Crystal & System & Method & Remark & Thermochemical threshold at 0 K [eV] \\
\hline
gas-phase ion-pair dissociation e⁻ + GeF$_{2}$Br$_{2}$ → GeF$_{2}$Br⁺ + Br⁻ + e⁻ & - & CCSD(T)//ωB97X-D3(BJ) & not checked against measurements & 9.17 \\
gas-phase dissociative electron attachment e⁻ + GaMe(OH)2 → Ga(OH)2 + CH3⁻ & - & B2GP-PLYP-D3(BJ)//ωB97X-D3(BJ) & not checked against measurements & 3.25 \\
dissociative attachment process e + WSCl$_{4}$ → S + WCl$_{4}$⁻ in the gas phase & - & PBE0-D3(BJ)//ωB97X-D3(BJ) & not checked against measurements & 1.88 \\
the gas-phase dissociative ionization e⁻ + BHCl2 → BHCl⁺ + Cl + 2 e⁻ & - & PBE0-D3(BJ)//ωB97X-D3(BJ) & not checked against measurements & 12.87 \\
gas-phase ion-pair formation e⁻ + SnMe3(NHMe) → SnMe2(NHMe)⁺ + CH3⁻ + e⁻ & - & PBE0-D3(BJ)//ωB97X-D3(BJ) & not checked against measurements & 8.85 \\
gas-phase dissociative ionization e⁻ + InMe(NH2)2 → InMe(NH2) + NH2⁺ + 2 e⁻ & - & r2SCAN-D4//ωB97X-D3(BJ) & not checked against measurements & 13.97 \\
gas-phase dissociative electron attachment e⁻ + Rh(Me-amd)(C2H4) → Rh(C2H4) + Me-amd⁻ & Me-amd: N,N'-dimethylacetamidinato & B2GP-PLYP-D3(BJ)//ωB97X-D3(BJ) & not checked against measurements & 1.58 \\
gas-phase dissociative electron attachment e⁻ + Te(tBu) → Te + tBu⁻ & - & CCSD(T)//ωB97X-D3(BJ) & not checked against measurements & 2.01 \\
gas-phase dissociative electron attachment e⁻ + SiCl3(StBu) → SiCl3⁻ + StBu & - & PBE0-D3(BJ)//ωB97X-D3(BJ) & not checked against measurements & 0.84 \\
dissociative ionization of gas-phase ClOF by electron impact to give ClF⁺ + O + 2e⁻ & - & PBE0-D3(BJ)//ωB97X-D3(BJ) & not checked against measurements & 14.23 \\
gas-phase dissociative electron attachment e⁻ + Zn(OH)(iPr-amd) → Zn(OH) + iPr-amd⁻ & iPr-amd: N,N'-diisopropylacetamidinato & r2SCAN-D4//ωB97X-D3(BJ) & not checked against measurements & 1.74 \\
dissociative attachment process e + CHF$_{2}$Cl → F + CHFCl⁻ in the gas phase & - & B2GP-PLYP-D3(BJ)//ωB97X-D3(BJ) & not checked against measurements & 3.91 \\
electron-impact dissociative attachment of GaCl(NH$_{2}$)$_{2}$ gas forming Ga(NH$_{2}$)$_{2}$ and Cl⁻ & - & B2GP-PLYP-D3(BJ)//ωB97X-D3(BJ) & not checked against measurements & 1.04 \\
gas-phase dissociative electron attachment e⁻ + Mo(NtBu)2(NH2) → Mo(NtBu)2 + NH2⁻ & - & PBE0-D3(BJ)//ωB97X-D3(BJ) & not checked against measurements; a ground state's spin is unsure & 3.44 \\
gas-phase dissociative electron attachment e⁻ + Al(iPr) → Al⁻ + iPr & - & ωB97M-V//ωB97X-D3(BJ) & not checked against measurements & 2.29 \\
gas-phase dissociative electron attachment e⁻ + InMe(SH) → InMe⁻ + SH & - & PBE0-D3(BJ)//ωB97X-D3(BJ) & not checked against measurements & 1.69 \\
gas-phase dissociative electron attachment e⁻ + ZnCl2(NCMe) → ZnCl(NCMe)⁻ (as loosely held pieces) + Cl & NCMe: acetonitrile & r2SCAN-D4//ωB97X-D3(BJ) & not checked against measurements & 2.46 \\
gas-phase dissociative electron attachment e⁻ + AsH2(NHMe) → AsH2⁻ + NHMe & - & ωB97M-V//ωB97X-D3(BJ) & not checked against measurements & 1.30 \\
the gas-phase ion-pair formation e⁻ + Rh(O2CH) → Rh⁺ + O2CH⁻ + e⁻ & - & PBE0-D3(BJ)//ωB97X-D3(BJ) & not checked against measurements; an atom's spin-orbit lowering may be too small & 7.71 \\
the gas-phase ion-pair formation e⁻ + InMe2Cl → InMeCl⁺ + CH3⁻ + e⁻ & - & PBE0-D3(BJ)//ωB97X-D3(BJ) & not checked against measurements & 9.57 \\
the gas-phase dissociative electron attachment e⁻ + MeC≡CMe → CH3CC⁻ + CH3 & parent molecule: 2-butyne & CCSD(T)//ωB97X-D3(BJ) & not checked against measurements & 2.59 \\
the gas-phase dissociative electron attachment e⁻ + AsH2(NHtBu) → AsH(NHtBu)⁻ + H & - & B2GP-PLYP-D3(BJ)//ωB97X-D3(BJ) & not checked against measurements & 1.95 \\
the gas-phase dissociative electron attachment e⁻ + RhMe(CO)2 → RhMe(CO)⁻ + CO & - & B2GP-PLYP-D3(BJ)//ωB97X-D3(BJ) & not checked against measurements & 0.11 \\
gas-phase dissociative electron attachment e⁻ + As(SiMe3)Cl2 → As(SiMe3)Cl⁻ + Cl & - & CCSD(T)//ωB97X-D3(BJ) & not checked against measurements & 1.36 \\